Simulation summary

Nb2ZrC2 (R-3m) by DFT (r2SCAN) -> density of states within about 0.2 eV of the Fermi level 0.255 states/eV per atom, Drude plasma energy (mean over directions) 3.633 eV, Drude plasma energy (in the basal plane) 3.754 eV, Drude plasma energy (along c) 3.378 eV, resistivity times mean free path, ρλ (mean over directions) 21.83 10⁻¹⁶ Ω m², resistivity times mean free path, ρλ (in the basal plane) 20.71 10⁻¹⁶ Ω m²
romarchite (SnO), uniaxial strain ∥ [110]: -3% by r²SCAN+D3(BJ) -> density of states within about 0.2 eV of the Fermi level 0.042 states/eV per atom, energy relative to the unstrained cell 9.660 meV/atom, uniaxial stress, positive in tension -6.061 GPa
Ag4SrSb2 (R-3m), uniaxial strain ∥ [11-20]: +2% by DFT (r2SCAN) -> density of states within about 0.2 eV of the Fermi level 0.116 states/eV per atom, energy relative to the unstrained cell 1.133 meV/atom, uniaxial stress, positive in tension 0.972 GPa
OsSc2Zn3 (P4/mmm), at the lattice parameters of Mg3Sc2Os by DFT (r2SCAN) -> density of states within about 0.2 eV of the Fermi level 0.375 states/eV per atom